First-principles data

## TiRh3 (space group Pm-3m)
r2SCAN meta-GGA results
spin polarisation of the current, negative for the minority spin: 0.0 %
lowest plasma frequency of any direction: 6.08 eV
highest plasma frequency of any direction: 6.08 eV
resistivity times mean free path: 7.1 10⁻¹⁶ Ω m²
resistivity times mean free path, along the best axis: 7.1 10⁻¹⁶ Ω m²
resistivity times mean free path, along the worst axis: 7.1 10⁻¹⁶ Ω m²

## K3Pd4Bi4 (space group Pm)
r2SCAN+rVV10 results
spin polarisation of the current, negative for the minority spin: 0.0 %
root-mean-square Fermi velocity: 4.20 10⁵ m/s
lowest plasma frequency of any direction: 1.11 eV
resistivity times mean free path: 46.1 10⁻¹⁶ Ω m²
resistivity times mean free path, along the best axis: 22.6 10⁻¹⁶ Ω m²
resistivity times mean free path, along the worst axis: 141.0 10⁻¹⁶ Ω m²

## Cs<sub>2</sub>PtGe (space group Cmcm, #63)
r2SCAN+rVV10 results
spin polarisation of the current, negative for the minority spin: 0.0 %
root-mean-square Fermi velocity: 2.55 10⁵ m/s
lowest plasma frequency of any direction: 0.81 eV
resistivity times mean free path: 73.0 10⁻¹⁶ Ω m²
resistivity times mean free path, along the best axis: 36.4 10⁻¹⁶ Ω m²
resistivity times mean free path, along the worst axis: 146.9 10⁻¹⁶ Ω m²

## ZrGa (space group I4<sub>1</sub>/amd, #141)
r2SCAN meta-GGA results
spin polarisation of the current, negative for the minority spin: 0.0 %
lowest plasma frequency of any direction: 2.17 eV
highest plasma frequency of any direction: 3.67 eV
resistivity times mean free path: 19.7 10⁻¹⁶ Ω m²
resistivity times mean free path, along the best axis: 15.4 10⁻¹⁶ Ω m²
resistivity times mean free path, along the worst axis: 44.2 10⁻¹⁶ Ω m²

## Sr<sub>3</sub>Ge<sub>2</sub>N<sub>2</sub> (space group P2<sub>1</sub>/m, #11)
r2SCAN+rVV10 results
spin polarisation of the current, negative for the minority spin: 0.0 %
Fermi velocity: 5.46 10⁵ m/s
lowest plasma frequency of any direction: 0.51 eV
resistivity times mean free path: 50.4 10⁻¹⁶ Ω m²
resistivity times mean free path, along the best axis: 17.5 10⁻¹⁶ Ω m²
highest plasma frequency of any direction: 3.91 eV

## shandite Ni<sub>3</sub>Pb<sub>2</sub>S<sub>2</sub>
r2SCAN meta-GGA results
spin polarisation of the current, negative for the minority spin: 0.0 %
lowest plasma frequency of any direction: 1.91 eV
highest plasma frequency of any direction: 2.11 eV
resistivity times mean free path: 34.4 10⁻¹⁶ Ω m²
resistivity times mean free path, along the best axis: 31.7 10⁻¹⁶ Ω m²
resistivity times mean free path, along the worst axis: 41.6 10⁻¹⁶ Ω m²

## nickelphosphide (trinickel phosphide)
r2SCAN meta-GGA results
spin polarisation of the current, negative for the minority spin: 0.0 %
lowest plasma frequency of any direction: 2.04 eV
highest plasma frequency of any direction: 3.49 eV
resistivity times mean free path: 17.4 10⁻¹⁶ Ω m²
resistivity times mean free path, along the best axis: 10.2 10⁻¹⁶ Ω m²
resistivity times mean free path, along the worst axis: 26.9 10⁻¹⁶ Ω m²

## LaCu<sub>4</sub>PO (space group P-3, #147)
r2SCAN+rVV10 results
spin polarisation of the current, negative for the minority spin: 0.0 %
root-mean-square Fermi velocity: 3.03 10⁵ m/s
lowest plasma frequency of any direction: 1.06 eV
resistivity times mean free path: 36.4 10⁻¹⁶ Ω m²
resistivity times mean free path, along the best axis: 29.9 10⁻¹⁶ Ω m²
resistivity times mean free path, along the worst axis: 64.8 10⁻¹⁶ Ω m²

## rock-salt lanthanum monoxide (space group Fm-3m, #225)
r2SCAN meta-GGA results
spin polarisation of the current, negative for the minority spin: 0.0 %
lowest plasma frequency of any direction: 6.75 eV
highest plasma frequency of any direction: 6.75 eV
resistivity times mean free path: 8.8 10⁻¹⁶ Ω m²
resistivity times mean free path, along the best axis: 8.8 10⁻¹⁶ Ω m²
resistivity times mean free path, along the worst axis: 8.8 10⁻¹⁶ Ω m²

## Ta4BC3 (space group Cmcm)
r2SCAN+rVV10 results
spin polarisation of the current, negative for the minority spin: 0.0 %
root-mean-square Fermi velocity: 6.06 10⁵ m/s
lowest plasma frequency of any direction: 2.07 eV
resistivity times mean free path: 13.8 10⁻¹⁶ Ω m²
resistivity times mean free path, along the best axis: 9.5 10⁻¹⁶ Ω m²
resistivity times mean free path, along the worst axis: 59.7 10⁻¹⁶ Ω m²

## Ru<sub>4</sub>AlSi<sub>3</sub> (space group R3, #146)
r2SCAN meta-GGA results
spin polarisation of the current, negative for the minority spin: 0.0 %
lowest plasma frequency of any direction: 2.51 eV
highest plasma frequency of any direction: 2.55 eV
resistivity times mean free path: 26.1 10⁻¹⁶ Ω m²
resistivity times mean free path, along the best axis: 25.9 10⁻¹⁶ Ω m²
resistivity times mean free path, along the worst axis: 26.4 10⁻¹⁶ Ω m²

## Lu<sub>2</sub>Fe<sub>2</sub>Ge<sub>2</sub>C (space group C2/m, #12)
r2SCAN meta-GGA results
spin polarisation of the current, negative for the minority spin: 0.0 %
lowest plasma frequency of any direction: 1.58 eV
highest plasma frequency of any direction: 2.89 eV
resistivity times mean free path: 28.4 10⁻¹⁶ Ω m²
resistivity times mean free path, along the best axis: 18.4 10⁻¹⁶ Ω m²
resistivity times mean free path, along the worst axis: 51.0 10⁻¹⁶ Ω m²

## NiAs-type cobalt monoantimonide (space group P6<sub>3</sub>/mmc, #194)
r2SCAN meta-GGA results
spin polarisation of the current, negative for the minority spin: 0.0 %

## CrSi2-type WAl<sub>2</sub> (space group P6<sub>2</sub>22, #180)
r2SCAN meta-GGA results
spin polarisation of the current, negative for the minority spin: 0.0 %
lowest plasma frequency of any direction: 2.61 eV
highest plasma frequency of any direction: 2.73 eV
resistivity times mean free path: 18.5 10⁻¹⁶ Ω m²
resistivity times mean free path, along the best axis: 16.8 10⁻¹⁶ Ω m²
resistivity times mean free path, along the worst axis: 23.0 10⁻¹⁶ Ω m²

## In<sub>3</sub>Hf<sub>2</sub>NCl<sub>2</sub> (space group P-3m1, #164)
r2SCAN+rVV10 results
spin polarisation of the current, negative for the minority spin: 0.0 %
root-mean-square Fermi velocity: 9.31 10⁵ m/s
resistivity times mean free path: 15.7 10⁻¹⁶ Ω m²
resistivity times mean free path, along the best axis: 10.5 10⁻¹⁶ Ω m²
highest plasma frequency of any direction: 6.82 eV

## Os<sub>2</sub>BeSi (space group P4/mmm, #123)
r2SCAN meta-GGA results
spin polarisation of the current, negative for the minority spin: 0.0 %
lowest plasma frequency of any direction: 8.43 eV
highest plasma frequency of any direction: 8.96 eV
resistivity times mean free path: 5.6 10⁻¹⁶ Ω m²
resistivity times mean free path, along the best axis: 5.4 10⁻¹⁶ Ω m²
resistivity times mean free path, along the worst axis: 6.0 10⁻¹⁶ Ω m²